Calculated properties

crystal & symmetry & system & theory & remark & result \\
\hline
VRh2Pt & Ama2 & Rh_V (q = 0), supercell size: 32 atoms, reference: pure elements & HSE06 & doubtful: it includes the strain energy of another functional's geometry & defect formation energy 2.45 eV \\
hafnium disulfide & R-3m & 2D sheet, 2 layers thick & LDA & - & conduction-band effective mass 0.41 m_0 \\